With MS2, we obtain for Ca₂PdAu (Fm3̄m, #225) (-0.5% isotropic strain within the (110) plane) a volume of 22.5 Å³ per atom.
With SevenNet-0 (machine-learned potential), we obtain for ZrPtPdZn (F4̄3m, #216) (remark: without LO-TO splitting) a top optical phonon of 139 cm⁻¹.